Computed values

Task: estimate the HSE06 result for the $\mathrm{H_{i}}$-$\mathrm{Ga_{Sn}}$ associate in rutile O$_2$Sn (P4$_2$/mnm) (charge +1, spin 1/2, about C1 symmetry, nucleus: Sn with 6 O at 2.06 to 2.07 Å, 4.77 Å from the atom with the most spin) (remark: the isotropic part lacks core polarization).
Answer: principal ¹¹⁹Sn hyperfine value (smallest in size) 12.3 MHz, principal ¹¹⁹Sn hyperfine value (middle in size) 14.7 MHz and principal ¹¹⁹Sn hyperfine value (largest in size) 14.8 MHz